ordered Hf<sub>0.2</sub>Zr<sub>0.8</sub>C (No. 87) by DFT (r2SCAN) → shear modulus 175 GPa, Young's modulus 420 GPa
Ca1 Cu3 Fe2 O12 Sb2 (No. 201) by r2SCAN+U → shear modulus 103 GPa, Young's modulus 265 GPa
Sr2PBr (R-3m) by r2SCAN+rVV10 → shear modulus 22 GPa, Young's modulus 55 GPa
Al2 O5 Sr2 (No. 46) by r2SCAN+rVV10 → shear modulus 65 GPa, Young's modulus 169 GPa
Ge7 In1 Zr4 (No. 25) by DFT (r2SCAN) → shear modulus 76 GPa, Young's modulus 187 GPa
Co1 Nb2 (No. 140) by DFT (r2SCAN) → shear modulus 67 GPa, Young's modulus 182 GPa
Ge2 S1 Sc3 (No. 71) by DFT (r2SCAN) → shear modulus 34 GPa, Young's modulus 91 GPa
Ta5 W4 (No. 139) by DFT (r2SCAN) → shear modulus 73 GPa, Young's modulus 200 GPa